First-principles data

r2SCAN gives a (11-20)-oriented surface of ScPtNiGa intermetallic [P-6m2, No. 187] (film thickness 6.2 Å) a specific surface energy of 1.64 J/m².

r2SCAN gives a (010)-oriented surface of manganese aluminum silicide (Mn2Al3Si2) [Cm, No. 8] (film thickness 4.5 Å) (remark: doubtful: the cell isn't fully relaxed) a specific surface energy of 1.53 J/m².

PBEsol gives a (111)-oriented surface of Ti3Ga intermetallic [Pm-3m, No. 221] (film thickness 11.5 Å) a specific surface energy of 2.09 J/m².

r2SCAN predicts that CsVSSe2 (010) [P-1, No. 2] (film thickness 13.1 Å) has a specific surface energy of 0.29 J/m².

PBEsol predicts that a (100)-oriented surface of Ti2Co2Pd intermetallic [P4/mbm, No. 127] (film thickness 13.5 Å) has a specific surface energy of 2.38 J/m².

PBEsol predicts that a (100)-oriented surface of scandium nickel silicide (Sc2Ni2Si) [Immm, No. 71] (film thickness 3.9 Å) has a specific surface energy of 1.93 J/m².

r2SCAN+rVV10 gives a (100)-oriented surface of iron cobalt silicide (Fe2Co5Si) [Pbam, No. 55] (film thickness 12.0 Å) (remark: doubtful: it includes the strain energy of another functional's geometry) a specific surface energy of 2.81 J/m².

PBEsol predicts that the (0001) surface of BaMg3 [P63/mmc] (10.7 Å film) has a specific surface energy of 0.51 J/m².